First-principles data

Mg2SO (space group I-42d); MACE-MPA-0 (machine-learned potential); formation energy -1.92 eV/atom
AlGaN<sub>2</sub> (space group No. 156); DFT-LDA (remark: doubtful: it includes the strain energy of another functional's geometry); formation energy -1.27 eV/atom